{"compound": "ordered In0.75Al0.25N", "space_group": "P21", "method": "r2SCAN", "ρ [g/cc]": 6.30, "energy relative to the most stable decomposition products [meV per atom]": 28, "cohesive energy E_c [eV atom⁻¹]": 4.20}
{"compound": "Mn2Th4Sb3N4", "space_group": "I4/mmm", "method": "r2SCAN", "ρ [g/cc]": 8.52, "energy relative to the most stable decomposition products [meV per atom]": 5, "cohesive energy E_c [eV atom⁻¹]": 5.83, "electronic DOS g(E_F) [per eV per atom]": 0.16}
{"compound": "Li2Mn2O5", "space_group": "P-1", "method": "r2SCAN", "ρ [g/cc]": 4.16, "cohesive energy E_c [eV atom⁻¹]": 4.78}
{"compound": "YOsO4", "space_group": "P2/c", "method": "r2SCAN", "ρ [g/cc]": 7.70, "energy relative to the most stable decomposition products [meV per atom]": -2, "cohesive energy E_c [eV atom⁻¹]": 6.21}
{"compound": "YB3C3", "space_group": "Pm-3n", "method": "PBE", "ρ [g/cc]": 4.71, "cohesive energy E_c [eV atom⁻¹]": 6.71}
{"compound": "Tl2YAgTe3", "space_group": "P21/m", "method": "r2SCAN+rVV10", "ρ [g/cc]": 7.41, "energy relative to the most stable decomposition products [meV per atom]": 15, "cohesive energy E_c [eV atom⁻¹]": 3.62}
{"compound": "HgNiF5", "space_group": "Immm", "method": "r2SCAN+U", "ρ [g/cc]": 5.95, "electronic DOS g(E_F) [per eV per atom]": 0.113}
{"compound": "GdI2", "space_group": "P63/mmc", "method": "r2SCAN+rVV10", "ρ [g/cc]": 6.24, "energy relative to the most stable decomposition products [meV per atom]": -72, "cohesive energy E_c [eV atom⁻¹]": 3.93}
{"compound": "RbF·H2O", "space_group": "Pnma", "method": "r2SCAN+rVV10", "ρ [g/cc]": 3.04, "energy relative to the most stable decomposition products [meV per atom]": -16, "cohesive energy E_c [eV atom⁻¹]": 3.68}
{"compound": "Fe4SiP", "space_group": "P-6", "method": "r2SCAN", "ρ [g/cc]": 6.95, "cohesive energy E_c [eV atom⁻¹]": 4.71, "electronic DOS g(E_F) [per eV per atom]": 0.51}
{"compound": "Cs2SiTe3", "space_group": "C2/m", "method": "r2SCAN", "ρ [g/cc]": 4.06, "energy relative to the most stable decomposition products [meV per atom]": -9, "cohesive energy E_c [eV atom⁻¹]": 3.00}
{"compound": "MnPd3", "space_group": "P63/mmc", "method": "PBE", "ρ [g/cc]": 10.27, "energy relative to the most stable decomposition products [meV per atom]": 24, "cohesive energy E_c [eV atom⁻¹]": 3.95, "electronic DOS g(E_F) [per eV per atom]": 1.08}